Calculated properties

compound	case	method	remark	energy barrier measured from the isolated adsorbed reactants [eV]
the reaction CH3NC(CH3)NCH2* + O* → CH3NC(CH3)NCH* + OH* on Rh(111)	-	rev-vdW-DF2	this method missed its lab check	1.42
reaction HCl* + O* → OH* + Cl* on Mo/Si-terminated tetragonal MoSi2(110)	-	optB88-vdW//rev-vdW-DF2	the same calculation in rev-vdW-DF2 missed its lab check; the saddle has no imaginary mode on a rigid slab	0.18
reaction RuF5* + Si* → RuF4* + SiF* on Ru/Si-terminated CsCl-type RuSi(110)	-	r²SCAN+rVV10//rev-vdW-DF2	the same calculation in rev-vdW-DF2 missed its lab check; the barrier may be too low, as DFT didn't follow the whole path	0.80
the reaction MoO2Br2* + Si* → MoO2Br* + SiBr* on Mo(111)	-	rev-vdW-DF2	this method missed its lab check; a reactant or product has no intact minimum	0.92
reaction Ru(MeCp)2* + O* → Ru(cyclo[C(CH2)CHCHCHCH])(MeCp)* + OH* on Ru(0001)	-	RPBE//rev-vdW-DF2	-	1.68
Langmuir–Hinshelwood step IrF6* + AlH3* → IrF5* + AlH3F* on Ir(111)	-	r²SCAN+rVV10//rev-vdW-DF2	the same calculation in rev-vdW-DF2 missed its lab check; a bond is so stretched that an adsorbate may be little more than its pieces; the barrier may be far too high, as the path may not begin at the reactant's lowest pose	0.37
elementary step Al(CH3)2Cl2* + CoCl* → Al(CH3)Cl2* + Co(CH3)Cl* on Al/Co-terminated CoAl(110)	-	rev-vdW-DF2	this method missed its lab check; a bond is so stretched that an adsorbate may be little more than its pieces; a pose with a barely broken bond is lower; the program warned about an electronic state; further bonds break past the saddle	0.73
step in which adsorbed CH3CH2OH and adsorbed Cl react to give adsorbed CH3CH2O and adsorbed HCl on Cu(111)	-	r²SCAN+rVV10//rev-vdW-DF2	the same calculation in rev-vdW-DF2 missed its lab check; a lower minimum lies just before the saddle	1.19
the reaction Ti(N(CH3)2)2N* + H* → Ti(N(CH3)2)N* + HN(CH3)2* on N/Ti-terminated TiN(100)	-	r²SCAN+rVV10//rev-vdW-DF2	the same calculation in rev-vdW-DF2 missed its lab check; the saddle is only one stage's, and another may be higher; DFT didn't follow the whole path	1.77
the reaction W(CH3)6* + H* → W(CH3)5* + CH4* on Si-terminated tetragonal WSi2(112)	-	r²SCAN+rVV10//rev-vdW-DF2	the same calculation in rev-vdW-DF2 missed its lab check	1.07
reaction Si2H6* + Br* → SiH3SiH2* + HBr* on Si-terminated C54-TiSi2(111) precovered with 8.8 Br per nm²	simulation cell of 1.36 nm² in the surface plane	optB88-vdW//rev-vdW-DF2	the same calculation in rev-vdW-DF2 missed its lab check on clean surfaces' barriers; the surface itself rearranges; the layer has a lower arrangement that the search missed; the barrier may be too high, as the path starts above the reactants' lowest state; the layer rearranges into a lower form than its reference; the search may have missed a lower arrangement of the layer; may include a further rebuilding of the surface; the layer is metastable	2.24
surface reaction TaCl5* + H* → TaCl4* + HCl* on the Al-terminated Al3Ta(110) surface	-	RPBE//rev-vdW-DF2	only an estimate, as no saddle converged	1.14
Langmuir–Hinshelwood step WCl5* + AlH2* → WCl4* + AlH2Cl* on W(110)	-	r²SCAN+rVV10//rev-vdW-DF2	the same calculation in rev-vdW-DF2 missed its lab check; the barrier may be far too high, as the path may not begin at the reactant's lowest pose; only an estimate, as no saddle converged	0.63
the reaction NH3* + Cl* → NH2* + HCl* on Ni/Si-terminated NiSi(111)	-	optB88-vdW//rev-vdW-DF2	the same calculation in rev-vdW-DF2 missed its lab check	1.37
the reaction CH2CHCH* + O* → CHCHCH* + OH* on Ni(111)	-	RPBE//rev-vdW-DF2	-	1.24
surface reaction MoI4* + H* → MoI3* + HI* on the Si-terminated Mo3Si(110) surface	-	RPBE//rev-vdW-DF2	the barrier may be too low, as DFT didn't follow the whole path	1.23
elementary step RhCl(CO)2* + AlCl2* → Rh(CO)2* + AlCl3* on Al/Rh-terminated RhAl(110)	-	r²SCAN+rVV10//rev-vdW-DF2	the same calculation in rev-vdW-DF2 missed its lab check; close to its periodic image, so may depend on the cell's size; the saddle is only one stage's, and another may be higher; DFT didn't follow the whole path; the top lies below the separated reactants or products	-0.07
the reaction H2* + Cl* → HCl* + H* on Si-terminated IrSi(011) (axes b < a < c)	-	r²SCAN+rVV10//rev-vdW-DF2	the same calculation in rev-vdW-DF2 missed its lab check	0.92
reaction Ni(tmeda)Cl2* + Al* → Ni(tmeda)Cl* + AlCl* on Al/Ni-terminated NiAl(110)	tmeda: tetramethylethylenediamine	optB88-vdW//rev-vdW-DF2	the same calculation in rev-vdW-DF2 missed its lab check	0.10
the reaction Al(N(CH3)2)2* + RuCl2(CO)3* → Al(N(CH3)2)2Cl* + RuCl(CO)3* on Al-terminated RuAl(100)	-	optB88-vdW//rev-vdW-DF2	the same calculation in rev-vdW-DF2 missed its lab check; close to its periodic image, so may depend on the cell's size; a lower path, on which other bonds change too, may exist; a lower minimum lies just before the saddle	0.13
reaction RhCl3* + Si* → RhCl2* + SiCl* on Si-terminated MnP-type RhSi(011) (axes b < a < c)	-	optB88-vdW//rev-vdW-DF2	the same calculation in rev-vdW-DF2 missed its lab check; the saddle has no imaginary mode on a rigid slab; the barrier may be too low, as DFT didn't follow the whole path	0.24
the reaction CH3CHCO* + O* → CH2CHCO* + OH* on Co(0001)	-	rev-vdW-DF2	this method missed its lab check	1.32
the reaction Al(N(CH3)2)3* + TiBr4* → Al(N(CH3)2)3Br* + TiBr3* on Al-terminated Al3Ti(110)	-	RPBE//rev-vdW-DF2	the program warned about an electronic state	1.17
reaction TiCpCl3* + H* → TiCl3* + CpH* on Al-terminated γ-TiAl(110)	-	RPBE//rev-vdW-DF2	may include the slab's own magnetism; the path may rise further; only an estimate, as no saddle converged	1.27
the reaction Ni(EtCp)2* + H* → Ni(EtCp)* + EtCpH* on Ni-terminated δ-Ni2Si(100) (axes b < a < c)	EtCpH: 1-ethylcyclopentadiene	RPBE//rev-vdW-DF2	the path may rise further; only an estimate, as no saddle converged	1.28